Computed values

According to MACE-MPA-0 (machine-learned potential), Al₅CoFe₄ in P4/mmm has an average volume per atom of 11.6 Å^3/atom.
At the rev-vdW-DF2 level, F₂PtSSe₅ in P1 (on the lattice of NiSe5SF2) shows a hole conductivity effective mass (directional harmonic mean) of 0.605 m_0.